Calculated properties

Task: estimate the PBEsol result for orthorhombic HfO2 in No. 29 (ε_biax = -1% in the (001) plane).
Answer: CBM effective mass 1.92 m₀

Task: estimate the PET-MAD-S 1.6 (machine-learned potential) result for orthorhombic W5GeSi2 in No. 46 (ε_biax = +2.4% in the (100) plane).
Answer: energy relative to the unstrained structure 25.23 meV per atom and average in-plane stress (tensile positive) 11.34 GPa

Task: estimate the PBE result for Ca2Ni2ZnPb6 in Cmcm.
Answer: atomic volume 26 Å³ per atom

Q: What does PBEsol give for tetragonal ordered Mg0.5Zn0.5O in No. 123 (ε_biax = -1.5% in the (001) plane)?
A: The energy relative to the unstrained structure is 4.416 meV per atom and the average in-plane stress (tensile positive) is -4.875 GPa.

Task: estimate the MACE-MPA-0 (machine-learned potential) result for trigonal YScAlN3 in No. 156 (ε_biax = +1% in the (0001) plane) (remark: without LO-TO splitting).
Answer: ω_max(Γ) 638 1/cm

Q: What does AM05 give for monoclinic Pd2Ni5 in No. 12 (FM state)?
A: The atomic volume is 12 Å³ per atom.

Task: estimate the PBEsol result for SrHfO3 in Imma.
Answer: atomic volume 13 Å³ per atom

Task: estimate the PBEsol result for Fe2BiAsO6 in R3.
Answer: lattice constant a 5.405 Å, length of lattice vector c 13.86 Å, mass density 6.982 g/cm³, mean distance to the closest neighbouring atom 1.917 Å, minimum first-shell coordination distance d_min of Bi 2.296 Å and maximum distance from Bi to its first-shell neighbors 2.540 Å

Q: What does PBE0@PBE give for rhombohedral MgSiO3 in No. 161?
A: The theoretical Eg^dir is 7.809 eV.
Experiment gives MgSiO3 (enstatite, Pbca) a band gap of 8.8 eV (300 K, normal-incidence specular reflectance).

Task: estimate the PBE result for beta-GaN.
Answer: mass density 5.893 g/cm³, mean distance to the closest neighbouring atom 1.971 Å, lattice constant a 4.553 Å and average distance from the Ga site to its 4 nearest neighbors 1.971 Å
Measurements on GaN (F-43m) find a density of 6.095 g/cm³ (zincblende) and a = 4.5 Å (zincblende, 298 K).

Task: estimate the PBEsol result for tetragonal K2MnCoF6 in No. 123 (+2.4% strain applied along the [100] axis) (remark: not the ground state).
Answer: density of states within about 0.2 eV of the Fermi energy 0.551 states/eV per atom, DOS spin polarization near EF -70.36 %, largest atomic spin magnetic moment 3.965 μB, energy relative to the unstrained structure 1.860 meV per atom and uniaxial stress σ (positive in tension) 1.727 GPa

Q: What does HSE06@PBE give for monoclinic ordered MoS0.5SeTe0.5 in No. 6 (-2% strain applied along the [010] axis)?
A: The theoretical band gap is 1.1 eV.